Calculated properties

Formula	Symmetry	System	Theory	Remark	Top optical phonon [cm-1]
GaAlB2N4	R3m	at 9 GPa	r2SCAN meta-GGA	without LO-TO splitting	1194
rhombohedral PbCd3Se4	R3m	lattice parameters set to Cd3HgSe4 values	r2SCAN meta-GGA	without LO-TO splitting	213
ScAs3S6	R3m	on the lattice of ScAs3Se6	rVV10	without LO-TO splitting	310
AlB2-type chromium diboride	P6/mmm	+0.75% isotropic strain within the (11-20) plane	r2SCAN meta-GGA	without LO-TO splitting	885
tetragonal Al3CoPt2	P4/mmm	uniaxial [110] strain of +1.5%, laterally clamped	HSE06 hybrid DFT	without LO-TO splitting	377
trigonal ordered FrMg0.5Zn0.5I3	P-3m1	-	r2SCAN meta-GGA	without LO-TO splitting	226
trigonal VNb3Si2C2	P3m1	-	SevenNet-0 (machine-learned potential)	without LO-TO splitting	588
C49 titanium disilicide	Cmcm	-	r2SCAN meta-GGA	without LO-TO splitting	474